bare Ru(0001), reaction Hf(NEtMe)4 → C12H31HfN4* + H* (by C-H scission; Hf(NEtMe)4 = tetrakis(ethylmethylamido)hafnium) at a full inhibitor layer of butanal (bound by butanal → C4H7O* + ½ H2; 3.8 per nm²), less one molecule per cell,, 1.57 nm² cell / optB88-vdW//r²SCAN+rVV10 (remark: not checked against measurements; the inhibitors move aside, over an unknown barrier) / transition-state energy relative to the separated reactants: -0.54 eV / activation barrier from the adsorbed state: 0.83 eV / ΔETS = ETS(with inhibitor) − ETS(without inhibitor), best site on each surface: 2.09 eV / energy of the adsorbed products relative to the separated reactants: -1.47 eV
outward diffusive transport of C at the mixed Co–Si termination of CoSi2(110), 1.2 C atoms/nm², from its most stable site up to 2.15 Å deep to that on the surface / rev-vdW-DF2 + harmonic transition-state theory (remark: not checked against measurements; a lower route may have been missed) / log₁₀ k (T = 200 °C, k in s⁻¹): 10.4 / log₁₀ k (T = 300 °C, k in s⁻¹): 10.8 / log₁₀ k (T = 400 °C, k in s⁻¹): 11.2
amorphous SiO2 surface with an OH density of 4.1 nm⁻², reaction O-H* + MoO2Cl2 → O-MoO2Cl* + HCl at a full inhibitor layer of 1,2,4-triazole (bound by triazole + OH* → C2H2N3* + H2O; 3.4 per nm²), less one molecule per cell,, 1.45 nm² cell / HSE06-D3(BJ)//r²SCAN+rVV10 (remark: not checked against measurements; one patch of a glass that a learned potential made; the slab has a lower form) / transition-state energy relative to the separated reactants: -0.19 eV / activation barrier from the adsorbed state: 0.91 eV / overall energy change of reaction from isolated reactants to isolated products: 0.02 eV
m-ZrO2(-111), clean surface, ligand transfer O* + NbCl5 → O-NbCl4* + Cl*, which hands Cl to a top Zr atom (originally bonded to 6 O), 1.33 nm² cell / r²SCAN+rVV10 (remark: not checked against measurements; the ligand ends on another atom) / ΔE (separated reactants → product, best site): -3.90 eV
splitting of a free GeCl(OH)3 molecule into neutral Ge(OH)3 and Cl fragments / r²SCAN-D4//ωB97X-D3(BJ) (remark: not checked against measurements) / bond dissociation energy (BDE) at 0 K: 4.02 eV
Ir (#225), free-standing 0.92 nm diameter [111] nanowire, 31 atoms per repeat, 300 K, current along the wire / r2SCAN (remark: not checked against measurements; a lower magnetic state may have been missed; magnetic here, unlike the bulk, perhaps spuriously; functionals differ widely on its moments) / G_ball (ΔEF = -0.2 eV): 5.75 G₀ / G_ball (ΔEF = -0.1 eV): 4.67 G₀ / G_ball (ΔEF = +0.1 eV): 7.90 G₀ / G_ball (ΔEF = +0.2 eV): 7.59 G₀
SiHI adsorbed on Mo(321) / rev-vdW-DF2 (remark: this method missed its lab check; some starts fell apart, so it may be short-lived) / formation energy E_f with respect to gaseous SiH4, HI and H2: -2.51 eV
hcp ruthenium(0001) / MnP-structured PdSi(010), listed from the bottom up, matched at 16:3 surface cells, strained by up to 1.6%, each crystal's close-packed rows turned from the last one's by 9° / LAK + Landauer transport (remark: the same calculation in r2SCAN missed its lab check on sharp joins of pure metals; an idealized interface; may not be converged; a lower structure may exist) / RA: 1.87 fΩ m² / mean electron reflection probability for incidence from the lower Ru: 81.3 % / ⟨R⟩ from the top PdSi side: 36.1 % / Landauer conductance per unit area: 0.3135 ×10¹⁵ S/m²
single Mo atom adsorbed on the Ti(0001) surface at a biaxial tensile strain of 1.5% / r²SCAN+rVV10 (remark: not checked against measurements; functionals disagree on its spin) / ΔE_hop, easy direction: 0.075 eV
bare (110) face of RuAl, Cl atom (bonded to Al and 2 Ru of the surface) of reacted SiH3Cl (split into SiH (on Ru), 2 × H (on Ru) and Cl (on Al and Ru)), coverage 1.00 per nm² / RPBE ΔSCF on r²SCAN+rVV10 geometries (remark: its lab check passed, but had no case like this; other products may be lower) / Cl 2p3/2 core-electron binding energy (CEBE) from EF on a scale anchored to one measured line: 198.92 eV
MgZn2-type KNa2, r2SCAN structure / HSE06 + Boltzmann transport with a constant mean free path (remark: the same calculation in r2SCAN missed its lab check; a lower, magnetic state may exist) / ordinary Hall coefficient R0 at 295 K in a weak field parallel to a (negative for electron-like carriers): -4.04 ×10⁻¹⁰ m³/C / ordinary weak-field Hall coefficient at 295 K with the field along the c axis (negative for electron-like carriers): -2.25 ×10⁻¹⁰ m³/C / ordinary RH at 295 K (low-field limit, directional average, negative if electron-like): -3.44 ×10⁻¹⁰ m³/C
SiC (polytype 3C, space group F-43m, dopant Al, Si-site dopant occupancy 6.25%, concentration 3.0×10²¹ cm⁻³), periodic array of neutral dopants, at the undoped r2SCAN lattice, no spin-orbit coupling / r2SCAN (remark: the same calculation in HSE06 missed its lab check) / computed Eg(doped) − Eg(undoped), taken between host-like band edges: 0.000 eV
AlSb (#216), Te dopant on a Sb site (Te_{Sb}) / r²SCAN+rVV10 with HSE06 band edges (remark: a charge may not be stable; spin-orbit coupling matters here, and is left out; this method missed its lab check) / (-1/+1) thermodynamic transition level above the valence band edge: 1.71 eV / (-1/+1) thermodynamic transition level below the conduction band edge: 0.04 eV
amorphous In-Zn-O with In:Zn = 2:1, In atom (neighbours O at 2.07, 2.13, 2.20 and 2.41 Å; nearest metal In at 3.06 Å; 1.82 Å from the defect) with the most spin in its sphere at an O vacancy (charge +1; the missing O was bonded to 3 In and 1 Zn; nearest metals In at 1.8 Å, In at 2.2 Å, Zn at 2.2 Å, In at 2.8 Å and In at 3.6 Å) / LAK on r²SCAN geometries (remark: not checked against measurements; a learned potential made the glass; it may ionize in a larger cell; the isotropic part lacks core polarization; this form is never the stable one in HSE06) / ¹¹⁵In hyperfine tensor average (Axx + Ayy + Azz)/3: 3789 MHz / smallest-magnitude principal value of the ¹¹⁵In hyperfine tensor: 3717 MHz / middle eigenvalue of the In-115 hyperfine matrix (ordered by magnitude): 3720 MHz / largest-magnitude eigenvalue of the In-115 hyperfine matrix: 3930 MHz
zincite (OZn), Li–vacancy defect pair (Li_{Zn}–Va_{O}), charge -1, atom: O with 1 Li at 1.90 Å and 3 Zn at 1.93 to 1.94 Å, 1.9 Å from the defect / r²SCAN ΔSCF (remark: such values missed their lab check) / O 1s core-level shift relative to the perfect crystal: -0.89 eV / O 1s initial-state CLS vs. defect-free bulk: -1.00 eV / final-state contribution to the O 1s core-level shift relative to the perfect crystal: 0.11 eV
gaseous WI2 / ωB97M-V//PBE0-D3(BJ) / electronic ground-state spin multiplicity: 5
free pair of neutral nickel and ruthenium atoms, lowest electronic state found, spin-unrestricted / scalar-relativistic MP2 (remark: less sure, as one determinant describes the pair poorly; unlike r2SCAN's) / difference between the numbers of majority- and minority-spin electrons at 2 Å: 2
amorphous In-Ga-O with In:Ga = 1:1, O atom (bonded to 2 In and 2 Ga at 1.91 to 2.31 Å), defect-free, quenched sample 2 / r2SCAN (remark: such values missed their lab check; a learned potential made the glass; the sign means little, as η is near 1) / C_Q(¹⁷O): -2.57 MHz / EFG asymmetry parameter η: 0.94
clean Co(0001) surface, Cl atom (bonded to Mo) of intact adsorbed MoCl5, coverage 1.19 per nm² / r²SCAN on r²SCAN+rVV10 geometries (remark: at best metastable, as a reacted form is lower; a charge-transfer final state, so the main line may lie higher) / net Bader charge of the core-ionized chlorine atom, core-hole charge included: 0.01 e / adsorbate Bader electron gain in the core-hole state (overstates charge transfer): 0.86
a free-standing (-111) film of 6 cation layers cut from monoclinic (P21/c) HfO2, bare, doped with 2 N for O and 1 O vacancy per 44 Å² cell, dopants in the outermost cation layer / r²SCAN on r²SCAN+rVV10 geometries (remark: not checked against measurements) / nitrogen doping energy ΔE for film + NH3 → doped film + H2O: 2.771 eV per N / ΔE_vac(doped) − ΔE_vac(undoped) with ΔE_vac taken as dopant-side face minus far face: -0.39 eV
Al3V (#139), (110) slab, outer planes as cut: Al2/AlV/Al2/AlV at depths of 0.0/1.3/2.7/4.0 Å, axes: 3.8 × 3.8 × 8.3 Å / optB88-vdW//rev-vdW-DF2 (remark: not checked against measurements) / surface energy per unit area (at mid-range chemical potentials): 1.4 J m-2
[Cd(OH)(H2O)5]⁺ dissolved in water, octahedral, singlet / B3LYP-D4/C-PCM with no outer waters / r(Cd-OH): 2.146 Å / shortest Cd–O(water) distance: 2.364 Å / d_max(Cd–OH2): 2.416 Å
polar orthorhombic (Pca21) ZrO2 with Sc on 3.12% of the cation sites and F on 1.56% of the anion sites, stress-free, one quasi-random Zr31ScO63F cell, uniform polarization reversal through the tetragonal structure / LDA (remark: the same calculation in r2SCAN+rVV10 missed its lab check; real films switch at far lower fields) / theoretical intrinsic coercivity from the steepest slope of the polarization-reversal path, forward: 11.3 MV/cm / intrinsic coercive field from max. dE/dP along the path, backward switching: 10.6 MV/cm
bare, unpassivated NiSi(010) (space group No. 62, Pnma setting, b shortest), F atom (bonded to Si of the surface; one of 2 alike) of reacted F2 (split into 2 × F (on Si)), coverage 0.89 per nm² / PBEsol ΔSCF on r²SCAN+rVV10 geometries (remark: not checked against measurements; the thin slab distorts; the surface is metastable, as it has a lower form; other products may be lower) / F 1s binding energy shift relative to F bonded to F in gas-phase F2, after adding the work function of the adsorbate-free surface: -7.10 eV
*Al(CH2CHCH2)I → *Al(CH2CHCH2) + *I on the Al/Co-terminated CoAl(110) facet / rev-vdW-DF2 (remark: this method puts whole depositions too far uphill) / ΔE_rxn (species adsorbed separately): -0.46 eV
polar orthorhombic (Pca21) Hf0.5Zr0.5O2 with Y on 6.25% of the cation sites and compensating vacancies on 1.56% of the O sites, stress-free, one quasi-random Hf15Zr15Y2O63 cell, uniform polarization reversal with oxygen crossing the cation planes, through Pbcm / LDA (remark: the same calculation in r2SCAN+rVV10 missed its lab check; real films switch at far lower fields) / theoretical intrinsic coercivity from the steepest slope of the polarization-reversal path, forward: 18.1 MV/cm / intrinsic coercive field from max. dE/dP along the path, backward switching: 16.7 MV/cm
second activated complex formed when an aqueous HF2⁻ ion cleaves the scandium–nitrogen bond of the ScN model compound Sc(OH)2(H2O)-NHSc(OH)2(H2O), 3 further explicit waters, etchant at 1 mol/L, a path on which the metal first binds the new group; at this point: Sc-F forms / B3LYP-D4/C-PCM / distance between the central Sc and the leaving N: 2.159 Å / magnitude of the imaginary wavenumber: 106 cm-1 / forming Sc–F bond distance: 3.015 Å / angle between the forming bond and the leaving-group bond: 140 °
one Mn atom on a substrate-free 1T-TiS2 single layer with an isolated S vacancy in the upper atomic plane of S, where it lands from below / r²SCAN+rVV10 (remark: this method missed its lab check) / atom height above the monolayer mid-plane: -2.38 Å
acid dissociation equilibrium [Au(NH3)3(H2O)]³⁺ ⇌ [Au(NH3)3(OH)]²⁺ + H⁺ in water / ωB97M-V/SMD//B3LYP-D4 with 12 explicit outer waters plus a DLPNO-CCSD(T) correction found without them (remark: the same calculation in ωB97M-V/SMD missed its lab check; the method's mean absolute error on like measurements is 1.9 log units) / negative base-10 logarithm of the acid dissociation constant at 25 °C: -0.7
gaseous SiF3(OAc)⁻, doublet, anion of: (acetato)trifluorosilane / ωB97X-D3(BJ) / Hirshfeld charge on Si: 0.48 e / Hirshfeld q_min(F): -0.29 e / Hirshfeld charge of the most positive fluorine atom: -0.26 e / Hirshfeld charge on the acetato ligand: -0.68 e / spin population (Hirshfeld) of the silicon atom: 0.04 / lowest Hirshfeld atomic spin density among the F atoms: 0.00
gas-phase reaction PH2(hmds) → PH2 + hmds, hmds: bis(trimethylsilyl)amido / PBE0-D3(BJ) (remark: not checked against measurements) / DH_298 (bond dissociation enthalpy): 324.9 kJ/mol / ΔS of reaction at T = 298 K and p = 1 bar: 193 J/(mol K)
C at the coincidence interface of Rh(111) with β-Si3N4(0001), one solute atom per 1.56 nm², matched at 25:3 surface cells, rotated by 30°, Si3N4 strained by 2% and 2% / r2SCAN (remark: this method missed its lab check; an idealized interface, with no sites tried inside the Si3N4; the host has moments that may be an artifact; includes a transfer of charge that parted faces wouldn't have) / effect of solute on work of separation, per solute atom, Rice-Wang (positive = cohesion-enhancing, negative = embrittling), Si3N4-side fracture surface carrying the solute: 1.30 eV / segregation-induced change in W_sep per unit area (solute staying on the Si3N4 fracture surface): 0.13 J m-2